Computed values

With r2SCAN+rVV10, we obtain for NaCl-type ZnO with Ge on 4.17% of cation sites, compensated by 4.17% cation-site vacancies (no applied stress, one SQS realization with cell contents Zn44Ge2O48) (remark: this method missed its lab check) an E − E_wz of 89.0 meV per formula unit.
With PBEsol, we obtain for rock salt ZnO with Li on 4.17% of the cation sites and Y on 4.17% of the cation sites (stress-free, one quasi-random Zn44Li2Y2O48 cell) (remark: the same calculation in r2SCAN+rVV10 missed its lab check) an E − E_wz of 176.7 meV per formula unit.
Calculations on cubic zinc-blende GaN with 12.5% of the cations substituted by Be and 12.5% by Si (no applied stress, one SQS realization with cell contents Ga36Be6Si6N48) with HSE06 on r2SCAN+rVV10 geometries (remark: not checked against measurements) yield an E − E_wz of -13.6 meV per formula unit.
With r2SCAN, we obtain for zinc blende GaN with Sr on 4.17% of the cation sites and Si on 4.17% of the cation sites (stress-free, one quasi-random Ga44Sr2Si2N48 cell) (remark: not checked against measurements) an E − E_wz of 33.2 meV per formula unit.